First-principles data

P-6m2 NbN(10-10) on R-3m NaTlO2(10-14)
functional: r²SCAN+rVV10
remark: this method failed a lab check: work of separation
work of separation: 0.934 J/m²

ZnF₂(101)/La₄Ti₃O₁₂(0001) stack
functional: r²SCAN+rVV10 with HSE06 band edges
valence offset (film less substrate): -2.18 eV
conduction offset (film less substrate): -0.527 eV

Mo₀.₅W₀.₅Se₂/PtTe₂ heterobilayer
functional: HSE06 with r²SCAN's spin-orbit shift
calculated lower sheet's gap: 0.646 eV
calculated upper sheet's gap: 1.76 eV

V5B6 in Pmma
functional: r2SCAN
net magnetic moment: 0.00 μB/atom

tetragonal ZrO₂(001)/BiOF(001) stack
functional: r²SCAN+rVV10 with HSE06 band edges
valence offset (film less substrate): -0.135 eV
conduction offset (film less substrate): 1.35 eV

SrCuAs(101̄0) on top of NaMgAs(001)
functional: r²SCAN+rVV10
work of separation: 0.781 J/m²
shortest distance across: 2.38 Å
interface dipole: 1.35 eV

ScSi(010) on top of ThIr₅(0001)
functional: r²SCAN+rVV10
work of separation: 4.62 J/m²
shortest distance across: 2.29 Å
contact potential: -2.81 eV

YAlO₃(001) on top of La₂Zr₂O₇(110)
functional: r²SCAN+rVV10
work of separation: 1.20 J/m²
shortest distance across: 1.94 Å
interface dipole: 0.379 eV

Ga₃Ti₂Hf₂Lu₂N₃ in Cmc2₁
functional: r2SCAN
bulk modulus: 142 GPa

NiAl(110) bonded to VC(110)
functional: r²SCAN+rVV10
work of separation: 3.86 J/m²
work of adhesion (at most twice the metal's surface energy): 3.86 J/m²
contact angle: 21.4 degrees
spacing: 1.78 Å

tetragonal MoO₂(100) on top of hexagonal BN(0001)
functional: r²SCAN+rVV10
remark: this method failed a lab check: work of separation
work of separation: 0.259 J/m²

LaPd₃(100) on top of SrS(100)
functional: r²SCAN+rVV10
shortest distance across: 2.96 Å
interface dipole: 0.488 eV

ZnSe(110)/InGaP₂(100) [zincblende (110)] stack
functional: r²SCAN+rVV10 with HSE06 band edges
valence offset (film less substrate): -0.564 eV
conduction offset (film less substrate): -0.00331 eV

P63/mmc Ru(10-10) on P63/mmc Os(10-10), fit 2
functional: r²SCAN+rVV10
work of separation: 7.77 J/m²
shortest distance across: 2.66 Å
contact potential: -0.388 eV

Hf(0001) deposited on Li₃P(0001)
functional: r²SCAN+rVV10 with HSE06 band edges
remark: this method failed a lab check: a barrier's change between two metals on one substrate
electron barrier: -0.333 eV
hole barrier: 1.62 eV

Pnma SrV2O6(001) on P3121 GeO2(10-11)
functional: r²SCAN+rVV10
shortest distance across: 1.77 Å

KDyS₂(0001)/BaMg₂Bi₂(0001) stack
functional: r²SCAN+rVV10 with HSE06 band edges
remark: 4f levels left out
valence offset (film less substrate): -0.390 eV
conduction offset (film less substrate): 2.20 eV

TiO₂(100) [P4₂/mnm]/PbTe(100) stack
functional: r²SCAN+rVV10 with HSE06 band edges
valence offset (film less substrate): -3.14 eV
conduction offset (film less substrate): -0.152 eV

Fm-3m YP(100) on Fm-3m LiI(100)
functional: r²SCAN+rVV10
shortest distance across: 2.62 Å
interface dipole: 0.0671 eV

Pb–W bimetal interface
functional: r2SCAN
interface energy: 1.84 J/m²
work of separation: 2.01 J/m²

Nb₃Sn(111) deposited on tetragonal ZrO₂(101)
functional: r²SCAN+rVV10 with HSE06 band edges
remark: this method failed a lab check: a barrier's change between two metals on one substrate
electron barrier: 1.57 eV
hole barrier: 4.12 eV

Ce(111) bonded to K-ended KMgF₃(001)
functional: r²SCAN+rVV10
spacing: 3.10 Å

NbRh₃(110) deposited on AlN(112̄0)
functional: r²SCAN+rVV10 with HSE06 band edges
remark: this method failed a lab check: a barrier's change between two metals on one substrate
electron barrier: 3.08 eV
hole barrier: 2.56 eV

NaCl(100) on top of Si(100), coincidence cell 2
functional: r²SCAN+rVV10
work of separation: 0.301 J/m²
shortest distance across: 2.28 Å
interface dipole: -1.33 eV